Calculated properties

According to r2SCAN, LiPrO₂ [P2₁/c] has a 5d orbital population per Pr atom (occupied states) of 1.3, a barycentre of the filled part of the Pr 5d band referenced to the valence band edge Ev of -2.14 eV, a 2p orbital population per O atom (occupied states) of 5.0 and a barycentre of the filled part of the O 2p band referenced to the valence band edge Ev of -1.52 eV. According to r2SCAN, YScCu₂Sn₂ [P3m1] has an average Bader charge of Y of 1.62 e, an average Bader charge of Sc of 1.53 e, an average Bader charge of Cu of -0.66 e and an average Bader charge of Sn of -0.92 e. According to r²SCAN shifted to the HSE06 gap, CsPmCr₂O₈ [P3̄m1] has a no(589 nm) of 1.91 and a refractive index n in the crystallographic c direction at λ = 589 nm of 1.93. According to r²SCAN+rVV10, Bi₂InSe₄Cl [C2/m] has a K/G of 1.79, a longitudinal wave velocity of 3.02 km s⁻¹, a sound velocity vT (shear mode) of 1.71 km s⁻¹, a mean sound velocity vm of 1.90 km s⁻¹, a TD of 191 K and a lower limit of lattice thermal conductivity of 0.41 W/mK.